First-principles data

Within r2SCAN meta-GGA, IO6Si3 in C2/m is found to have a calculated least direct gap of 1.86 eV. Within r2SCAN meta-GGA, AgAlCdTe3 in C222_1 is found to have a volume of 32.2 Å³ per atom. Within r2SCAN meta-GGA, the (10-11) surface plane of Bi2O12Sr2Ti3Zn in R3 (remark: perhaps lowered by a distortion) is found to have a surface energy of 0.99 J/m². Within r2SCAN meta-GGA, NaLiB2C2 in Pbam is found to have a bulk modulus of 140 GPa. Within r2SCAN meta-GGA, the (10-12) surface plane of BaLa4O13Si3 in P-6 is found to have a surface energy of 1.00 J/m². Within r2SCAN meta-GGA, the (210) surface of ZnSb2 in P21/c is found to have a surface energy of 0.39 J/m². Within HSE06 hybrid DFT, Cu2GaAlSe4 in I-4 is found to have a calculated least direct gap of 1.78 eV and a calculated band gap with spin-orbit coupling of 1.73 eV. In experiments on CuAl0.5Ga0.5Se2 (alloy), the band gap is 2.21 eV (single crystal, 10 K, from A exciton series, wavelength-modulated reflectivity). Within Eliashberg theory (on r²SCAN's linear response, with PBEsol's spin-orbit correction), TaNb2Se in P4/nmm (spin-orbit: if heavy) is found to have a superconducting temperature by isotropic Eliashberg theory in r2SCAN, with any correction for spin-orbit coupling of 4.8 K, a superconducting temperature by anisotropic Eliashberg theory in r2SCAN, with any correction for spin-orbit coupling of 6.3 K, an electron-phonon coupling λ in r2SCAN, with any correction for spin-orbit coupling of 0.78, a logarithmic mean energy of the phonons that couple in r2SCAN, with any correction for spin-orbit coupling of 12.7 meV, a Sommerfeld coefficient γ in r2SCAN, with any correction for spin-orbit coupling of 12.63 mJ/(mol K²) and a London penetration depth without defects in r2SCAN, with any correction for spin-orbit coupling of 73 nm.